* tetragonal Nb2Te (niobium telluride) (P4/nmm, No. 129): DFT-PBEsol logarithmic average frequency of the Eliashberg function α²F(ω) with spin-orbit effects 14.9 meV, clean-limit London penetration depth with spin-orbit coupling 116 nm, ξ_clean (incl. spin-orbit coupling) 13 nm, relative width of the superconducting gap distribution on the Fermi surface (SOC included) 34 %, λ_ep⟨(ħω)²⟩ including spin–orbit effects 315 meV²
* Zr6ZnBi2 (P-62m): DFT-PBEsol logarithmic average frequency of the Eliashberg function α²F(ω) with spin-orbit effects 14.3 meV, λ_ep⟨(ħω)²⟩ including spin–orbit effects 60 meV²
* tetragonal ZrNbPt6 intermetallic (P4/mmm, No. 123): DFT-PBEsol logarithmic average frequency of the Eliashberg function α²F(ω) with spin-orbit effects 14.3 meV, λ_ep⟨(ħω)²⟩ including spin–orbit effects 85 meV²
* Pt3Te8 (R-3): DFT-PBEsol logarithmic average frequency of the Eliashberg function α²F(ω) with spin-orbit effects 10.4 meV, clean-limit London penetration depth with spin-orbit coupling 69 nm, ξ_clean (incl. spin-orbit coupling) 161 nm, relative width of the superconducting gap distribution on the Fermi surface (SOC included) 46 %, λ_ep⟨(ħω)²⟩ including spin–orbit effects 93 meV²